DFT results

[PBEsol] cubic CoCuAl (space group F-43m, No. 216), (110) facet, film thickness 7.7 Å: DOS near EF (about ±0.2 eV) = 0.831 states/eV per atom, electron spin polarization in an energy window around EF = -66.91 %, maximum local spin moment = 1.662 μB
[PBE+D3(BJ)] trigonal antimony sulfide (Sb2S3) (space group P-3m1, No. 164): hole effective mass mh* harmonically averaged over directions = 0.611 m₀